Computed values

Calculations on the gas-phase reaction ZrF4(AsH3) → ZrF4 + AsH3 with PBE0-D3(BJ) yield an interatomic distance from zirconium to the arsenic atom of the leaving ligand in the reactant of 3.117 Å, a total bond order to the leaving ligand (Wiberg-Mayer analysis) of 0.24, a relaxed force constant (1/compliance constant) of the scissile bond of 25 N/m, a sum of Bader atomic charges over the leaving ligand in the reactant of 0.08 e and an electronic dissociation energy with fragments kept at their geometries in the reactant of 47 kJ mol⁻¹.